Computed values

transition-state theory on optB88-vdW//r2SCAN+rVV10 predicts that the reaction O-H* + MoO2Cl2 → O-MoO2Cl* + HCl at a full inhibitor layer of 1,3-dimethylimidazol-2-ylidene (bound by IMe + H* → C5H9N2*; 0.7 per nm²) on non-crystalline SiO2 with 4.1 surface OH groups per square nanometer (surface cell area 1.45 nm², p = 10 Pa) (remark: not checked against measurements; includes a rearrangement of the surface; one patch of a glass that a learned potential made; the slab has a lower form; with estimated vibrations) has a log10(k_des/s⁻¹) of the gaseous product at 400 °C of 13.0.